First-principles data

Compound; Symmetry; Method; ΔH_mix relative to Bi₂OS₂ (C2/m) and Sb₂OS₂ (C2/m) [meV per atom]
BiSb₃O₂S₄; No. 8; WC; 9.141